Calculated properties

B1 ZrN, +3% strain along the [001] axis, no transverse cell relaxation by PW91 -> electronic density of states at the Fermi level N(EF) 0.353 states/eV per atom, Fermi-surface average of vF 9.690 10⁵ m/s, strain energy Es 15.91 meV per atom, longitudinal stress in uniaxial tension (+) or compression (−) 13.42 GPa